First-principles data

At the r²SCAN molecular dynamics level, the recoil ejection of HfF from the surface of non-crystalline HfO2 bearing 6.7 OH nm⁻², then with F in place of OH at 5.0 nm⁻² (Hf at z_top − 4.36 Å (z_top = highest atom), HfF kicked as one unit along the outward normal with its shared ligands, bonded to the surface via 5 Hf-O and 1 F-Hf, A = 1.19 nm², T = 0 K, 26.71 eV recoil, single trajectory, fragment = kicked atoms + ligands that went with them − any that came off) (remark: may be off, as the trajectory didn't conserve energy well; a learned potential made the glass) shows a kinetic energy of the departing fragment along the normal (at 10.3 fs) of 25.03 eV, a kinetic energy of the departing fragment along the normal (at 20.8 fs) of 22.11 eV, a kinetic energy of the departing fragment along the normal (at 32.8 fs) of 18.66 eV, a kinetic energy of the departing fragment along the normal (at 44.8 fs) of 14.13 eV, a kinetic energy of the departing fragment along the normal (at 58.3 fs) of 10.63 eV and a kinetic energy of the departing fragment along the normal (at 76.3 fs) of 7.78 eV.
According to r²SCAN molecular dynamics, the recoil ejection of SiF from the surface of reconstructed amorphous SiO2 with F (SiF launched outward along the surface normal with 23.14 eV, all its atoms at one velocity, 3 Si-O surface bonds, Si 1.22 Å below the highest atom, 1.45 nm² cell at 0 K, single run, the outgoing fragment being the kicked atoms with any ligands still hanging on, minus any that broke away) (remark: a learned potential made the glass) has a kinetic energy of the departing fragment along the normal (at 5.57 fs) of 20.16 eV, a kinetic energy of the departing fragment along the normal (at 11.29 fs) of 15.23 eV, a kinetic energy of the departing fragment along the normal (at 18.46 fs) of 10.39 eV, a kinetic energy of the departing fragment along the normal (at 26.48 fs) of 7.37 eV, a kinetic energy of the departing fragment along the normal (at 37.3 fs) of 4.30 eV and a kinetic energy of the departing fragment along the normal (at 50.9 fs) of 2.31 eV.